We ran PET-MAD-S 1.6 (machine-learned potential) on InGa5AlSb7 (space group R3m) and found that its single-crystal elastic constant C44 is 23.44 GPa.

When RuMoGeSi3 (space group P4mm) is calculated with PET-OMat-S (machine-learned potential), the formation energy from the elements is -0.26 eV/atom.

We ran PBE+U on trigonal Fe2Na2C2O7 (space group P-31c) and found that its net magnetization is 0.61 μ_B/atom.

We ran MACE-MPA-0+D3(BJ) (machine-learned potential) on rhombohedral ordered Al0.5InGa0.5O3 (space group R3) and found that its K0 is 188 GPa.

When PbGe2C (space group P3m1) (-3% biaxial strain in the (0001) plane, other dimensions held) is calculated with rev-vdW-DF2, the ⟨dNN⟩ is 2.187 Å, the min. Pb–1NN distance is 2.871 Å and the first-shell Pb bond distance (max.) is 3.145 Å.

We ran DFT (PBEsol) on RuIrSi4 (space group R-3m) (on the lattice of RuCoSi4) and found that its ⟨dNN⟩ is 2.365 Å and its ⟨d⟩ from the Ir site to its 8 NNs is 2.389 Å.

When monoclinic W2HfTaN4 (space group Cm) is calculated with rSCAN (remark: doubtful: it includes the strain energy of another functional's geometry), the energy relative to the Pmm2 ordering with 44% unlike pairs is -4.245 meV per atom.

When orthorhombic MoNb3N4 (space group Pmm2) (+3% strain applied along the [010] axis) is calculated with PET-OMat-S (machine-learned potential), the mean atomic volume is 11.0 Å3/atom.

We ran DFT (PBEsol) on orthorhombic WB4 (space group Immm) ((001) in-plane biaxial strain of +0.75%) and found that its unit cell dimension a is 2.980 Å, its b is 4.989 Å, its c-axis lattice parameter is 5.763 Å, its calculated density is 8.803 g/cc, its ⟨dNN⟩ is 1.871 Å and its min. B–1NN distance is 1.787 Å. Experiment gives unstrained WB4 (P63/mmc) a density of 10.158 g/cm³.

When tetragonal ordered Ba0.5Sr0.5Zr0.5Ti0.5O3 (space group P4_2/m) is calculated with MACE-MPA-0 (machine-learned potential), the formation energy from the elements is -3.31 eV/atom.

When rhombohedral CdRb4AsP (space group R3m) is calculated with DFT (PBEsol), the K0 is 15 GPa.

We ran DFT (PBEsol) on tetragonal FeRbCl4 (space group P4/mmm) and found that its formation energy from the elements is -1.15 eV/atom.